Relaxed structures from a DFT study of the aqueous cleavage of the Si-O bond of SiF3-OTi(OH)3 (a cluster model of a silicate of Ti) by F⁻; 3 further explicit waters

They can include metastable forms and fragments. Learned potentials proposed many of the starting structures.

The reactants' complex (4 F, 9 H, 7 O, 1 Si and 1 Ti atoms, charge -1, singlet), relaxed in B3LYP-D4 in a continuum of water:
22
pbc="F F F"
O 0.071 -2.1 -1.194
Ti -0.508 -0.628 -1.984
O -0.842 -0.873 -3.765
O -2.013 -0.081 -1.18
O 0.805 0.716 -1.745
Si 1.467 2.002 -1.148
F 0.547 2.765 -0.089
F 1.814 3.092 -2.256
F 2.84 1.715 -0.396
F -0.165 -2.411 1.241
O -0.474 1.383 2.408
O 1.465 -0.466 1.874
O -2.133 -0.631 1.408
H -0.02 -2.281 -0.176
H -0.438 -1.582 -4.291
H -2.129 -0.258 -0.191
H -0.377 2.065 1.725
H 0.293 0.773 2.256
H 2.013 -0.733 2.627
H 0.89 -1.253 1.671
H -1.659 0.136 1.806
H -1.449 -1.349 1.4

The products' complex (4 F, 9 H, 7 O, 1 Si and 1 Ti atoms, charge -1, singlet), relaxed in B3LYP-D4 in a continuum of water:
22
pbc="F F F"
O -0.289 0.776 -2.084
Ti -0.833 -0.933 -1.977
O -1.923 -1.105 -0.476
O -1.697 -1.443 -3.503
O 0.578 -2.021 -1.687
Si -0.464 1.086 2.357
F 0.949 0.795 3.237
F -1.876 1.469 1.504
F 0.275 2.388 1.658
F -1.266 1.344 3.764
O 1.837 1.547 -0.628
O 1.976 -1.038 0.421
O -0.352 -0.417 1.668
H 0.499 1.124 -1.572
H -2.786 -0.662 -0.443
H -2.161 -0.83 -4.096
H -1.008 -0.628 0.959
H 1.453 2.031 0.124
H 2.06 0.664 -0.255
H 1.191 -0.889 1.008
H 2.646 -1.481 0.963
H 1.192 -1.778 -0.943

An intermediate (4 F, 9 H, 7 O, 1 Si and 1 Ti atoms, charge -1, singlet), relaxed in B3LYP-D4 in a continuum of water:
22
pbc="F F F"
O 2.284 0.085 0.841
Ti 1.515 0.401 -0.829
O 0.774 2.111 -0.883
O 2.768 0.21 -2.152
O 0.2 -0.708 -0.98
Si -1.337 -1.532 -0.681
F -2.15 -0.329 -1.552
F -1.124 -2.504 -2.043
F -0.552 -2.632 0.339
F -2.823 -2.273 -0.329
O 0.356 -0.525 2.651
O -1.592 2.17 0.44
O -1.584 -0.448 0.848
H 3.109 0.525 1.103
H 1.335 2.901 -0.95
H 2.722 -0.435 -2.875
H -1.65 0.537 0.66
H 1.137 -0.327 2.074
H 0.518 -1.412 3.006
H -0.749 2.26 -0.075
H -2.292 2.465 -0.162
H -0.868 -0.542 1.548

An intermediate (4 F, 9 H, 7 O, 1 Si and 1 Ti atoms, charge -1, singlet), relaxed in B3LYP-D4 in a continuum of water:
22
pbc="F F F"
O 1.08 0.973 -2.16
Ti -0.06 -0.124 -1.277
O -0.313 -1.635 -2.226
O -1.639 0.794 -0.995
O 0.607 -0.571 0.345
Si 0.509 -0.927 1.94
F -0.948 -1.024 2.676
F 0.428 -2.614 1.64
F 1.864 -1.194 2.816
F 0.589 0.722 2.398
O -0.656 2.674 0.871
O 1.416 3.302 -0.821
O -0.358 -3.847 -0.68
H 1.265 1.862 -1.746
H -0.378 -2.5 -1.732
H -2.504 0.361 -0.914
H -0.23 2.037 1.48
H -1.167 2.1 0.26
H 1.185 4.098 -1.323
H 0.663 3.165 -0.19
H -0.111 -3.436 0.176
H -1.243 -4.215 -0.537

An intermediate (4 F, 9 H, 7 O, 1 Si and 1 Ti atoms, charge -1, singlet), relaxed in B3LYP-D4 in a continuum of water:
22
pbc="F F F"
O -2.102 -2.646 -0.514
Ti -1.086 -1.22 0.135
O -2.423 0.219 -0.568
O -1.343 -1.193 1.762
O 0.229 0.185 -0.519
Si 0.578 1.938 -0.146
F 0.012 1.676 1.433
F 1.199 2.078 -1.727
F 0.926 3.561 0.193
F 2.163 1.474 0.387
O 0.666 -2.381 -0.039
O -1.055 2.338 -0.709
O 2.767 -1.106 0.892
H -2.07 -2.822 -1.469
H -3.282 0.312 -0.127
H 2.545 -0.157 0.738
H -1.422 3.113 -0.262
H 0.63 -3.293 0.289
H -1.972 1.151 -0.618
H 2.856 -1.193 1.853
H 1.494 -1.949 0.345
H 0.692 -0.084 -1.327

An intermediate (4 F, 9 H, 7 O, 1 Si and 1 Ti atoms, charge -1, singlet), relaxed in B3LYP-D4 in a continuum of water:
22
pbc="F F F"
O -1.718 0.286 -1.73
Ti -1.014 -1.025 -0.671
O -2.261 -2.314 -1.034
O 0.453 -2.034 -1.295
O 0.53 0.356 -0.126
Si 0.629 1.994 0.533
F 0.569 3.488 1.309
F -0.804 2.389 -0.312
F 1.591 2.567 -0.717
F 1.968 1.538 1.454
O -1.401 -0.884 1.185
O 2.815 -1.228 -0.323
O -0.481 1.364 1.966
H -1.472 1.19 -1.438
H -2.253 -3.248 -0.775
H 0.276 -2.922 -1.639
H 3.395 -0.894 -1.023
H -2.211 -1.295 1.524
H 2.082 -1.698 -0.793
H -1.173 1.985 2.245
H -0.928 0.47 1.757
H 1.409 -0.085 -0.098

An intermediate (4 F, 9 H, 7 O, 1 Si and 1 Ti atoms, charge -1, singlet), relaxed in B3LYP-D4 in a continuum of water:
22
pbc="F F F"
O 2.111 0.579 1.244
Ti 0.719 1.261 -0.204
O -0.717 1.752 -1.69
O 2.074 1.928 -1.259
O 0.185 -0.381 -0.31
Si -0.164 -1.943 0.47
F -0.521 -3.441 1.205
F 0.559 -2.749 -0.849
F -0.957 -1.132 1.759
F -1.686 -1.998 -0.371
O -0.028 2.431 1.004
O 1.4 -1.847 1.314
O -2.806 0.18 -1.441
H 3.048 0.692 1.023
H -0.966 2.684 -1.794
H -3.456 0.507 -0.801
H 1.36 -2.225 2.203
H -0.667 2.154 1.68
H 1.928 -0.435 1.345
H 2.561 1.39 -1.904
H -2.409 -0.622 -1.021
H -1.568 1.216 -1.604

An intermediate (4 F, 9 H, 7 O, 1 Si and 1 Ti atoms, charge -1, singlet), relaxed in B3LYP-D4 in a continuum of water:
22
pbc="F F F"
O -0.015 -1.58 -0.768
Ti 0.735 0.494 -0.885
O 0.938 2.256 -1.456
O 2.448 -0.165 -1.177
O 0.581 0.579 0.837
Si -0.214 0.13 2.373
F 1.298 -0.223 3.073
F -0.09 1.745 2.907
F -1.029 -0.294 3.812
F -1.77 0.541 1.657
O -1.488 0.777 -0.924
O 0.293 0.055 -3.047
O -0.371 -1.529 1.764
H -0.195 -1.682 0.234
H 0.588 2.984 -0.92
H 2.911 -0.633 -0.465
H -1.151 -1.979 2.116
H -1.985 0.109 -1.421
H -1.766 0.684 0.023
H 0.661 -2.238 -0.993
H -0.208 0.746 -3.509
H -0.173 -0.776 -3.232

An intermediate (4 F, 9 H, 7 O, 1 Si and 1 Ti atoms, charge -1, singlet), relaxed in B3LYP-D4 in a continuum of water:
22
pbc="F F F"
O -2.273 -1.97 -0.839
Ti -1.035 -1.195 -0.084
O -2.109 0.078 1.223
O -0.426 -2.203 1.373
O -0.712 0.565 -1.034
Si 0.382 1.86 -0.32
F -0.25 2.997 -1.404
F 1.579 1.402 -1.434
F 1.469 2.954 0.372
F 0.885 0.578 0.74
O 0.56 -1.993 -1.245
O -0.854 2.253 0.888
O 2.785 -1.206 -0.043
H -0.786 -3.089 1.528
H -1.688 1.017 1.181
H 3.017 -1.774 0.708
H -1.401 3.005 0.622
H 0.588 -1.707 -2.172
H -2.129 -0.194 2.154
H 1.464 -1.79 -0.858
H 2.274 -0.464 0.344
H -1.341 0.877 -1.701

An intermediate (4 F, 9 H, 7 O, 1 Si and 1 Ti atoms, charge -1, singlet), relaxed in B3LYP-D4 in a continuum of water:
22
pbc="F F F"
O 0.584 -2.826 0.595
Ti 0.985 -1.312 0.053
O 1.193 -0.266 1.699
O 0.468 -1.622 -2.092
O -1.012 -0.535 -0.066
Si -1.996 0.906 0.331
F -1.054 1.82 -0.775
F -3.125 0.541 -0.859
F -2.831 0.006 1.491
F -2.802 2.315 0.785
O 2.799 -1.584 -0.437
O -0.726 1.319 1.649
O 1.443 0.932 -0.947
H 1.206 -1.508 -2.712
H 1.164 -0.772 2.525
H 0.575 1.391 -0.961
H -0.399 2.232 1.627
H 3.247 -0.814 -0.821
H 0.11 0.675 1.719
H -0.238 -1.033 -2.406
H 1.992 1.453 -0.342
H -1.584 -1.317 -0.056

An intermediate (4 F, 9 H, 7 O, 1 Si and 1 Ti atoms, charge -1, singlet), relaxed in B3LYP-D4 in a continuum of water:
22
pbc="F F F"
O -1.494 -1.242 2.121
Ti -1.048 -1.363 0.335
O -2.314 -2.606 -0.137
O -1.559 0.036 -0.797
O 0.546 0.245 0.905
Si 0.492 1.796 1.526
F -0.46 2.952 0.874
F 1.772 2.29 0.545
F 1.356 2.205 2.853
F -0.795 1.339 2.54
O 0.43 -2.348 -0.117
O 2.253 -0.471 -1.073
O 0.424 0.912 -2.5
H -1.282 -0.375 2.522
H -3.24 -2.525 0.142
H -2.366 -0.105 -1.319
H 3.173 -0.181 -1.15
H 1.222 -1.911 -0.495
H 1.729 0.045 -1.74
H -0.32 0.617 -1.918
H 0.193 0.594 -3.385
H 1.291 0.098 0.268

The products' complex (4 F, 9 H, 7 O, 1 Si and 1 Ti atoms, charge -1, singlet), relaxed in B3LYP-D4 in a continuum of water:
22
pbc="F F F"
O -2.215 2.69 1.047
Ti -1.347 1.06 0.995
O -2.19 0.343 2.475
O -0.733 1.827 -1.036
O 0.372 1.157 1.559
Si 1.631 -1.117 -1.969
F 2.88 -2.125 -1.462
F 0.404 -0.054 -2.562
F 1.623 -1.855 -3.428
F 2.607 0.187 -1.799
O -1.687 -0.421 -0.134
O 1.671 -1.225 1.79
O 0.672 -1.628 -0.726
H -2.452 3.182 0.246
H -1.859 -0.452 2.923
H -0.291 1.169 -1.619
H -0.207 -1.182 -0.612
H -0.155 2.605 -1.019
H -2.19 -1.141 0.277
H 1.244 -1.815 2.429
H 1.342 -1.519 0.906
H 0.879 0.315 1.718

The reactants' complex (4 F, 9 H, 7 O, 1 Si and 1 Ti atoms, charge -1, singlet), relaxed in B3LYP-D4 in a continuum of water:
22
pbc="F F F"
O -2.34 0.679 1.14
Ti -1.429 -0.338 -0.159
O 0.278 -0.979 -1.411
O -2.629 -1.087 -1.013
O -0.808 -1.791 1.033
Si 0.207 -2.097 2.179
F 0.187 -1.066 3.401
F 1.738 -2.164 1.721
F -0.056 -3.519 2.865
F 0.838 2.659 -0.889
O 2.161 0.782 -2.082
O -1.217 1.353 -1.427
O 0.56 0.856 0.99
H 0.759 1.616 0.385
H 1.018 -0.346 -1.645
H -3.309 0.667 1.128
H 3 0.629 -1.623
H 1.754 1.578 -1.637
H -0.399 1.945 -1.262
H -1.241 1.162 -2.378
H 0.702 -1.8 -1.119
H 0.226 1.262 1.803

A reactant or product on its own (3 F, 3 H, 4 O, 1 Si and 1 Ti atoms, singlet), relaxed in B3LYP-D4 in a continuum of water:
12
pbc="F F F"
O 0.772 2.163 -0.093
Ti 0.915 0.381 -0.289
O 1.23 -0.033 -2.012
O 2.234 -0.257 0.756
O -0.693 -0.412 0.23
Si -2.102 -0.94 0.669
F -2.345 -2.458 0.258
F -3.302 -0.117 0.026
F -2.325 -0.876 2.243
H 1.298 2.731 0.494
H 1.31 0.589 -2.754
H 3.007 -0.771 0.471
